Formula & Space group & Case & Method & Remark & Result \\
\hline
hexagonal La2O3 & P-3m1 & vanadium (V, which isn't a vacancy) on La's site, charge +2 & r2SCAN meta-GGA & such values missed their lab check, which had only other elements & ΔE$_{B}$(La 3d) relative to the perfect crystal (initial state, mean of 2 atoms 3.4 Å from the defect centre) 0.32 eV; initial-state La 3d BE shift vs. pristine bulk (one atom, 3.5 Å from defect center) 0.37 eV; ΔE$_{B}$(La 3d) relative to the perfect crystal (initial state, mean of 5 atoms 4.0 Å from the defect centre) 0.31 eV \\
rhombohedral perovskite LaAlO$_{3}$ & - & v$_\text{Al}$–N$_\text{O}$, net charge +2 e & r2SCAN meta-GGA & such values missed their lab check, which had only other elements & initial-state La 3d BE shift vs. pristine bulk (one atom, 4.1 Å from defect center) 0.12 eV \\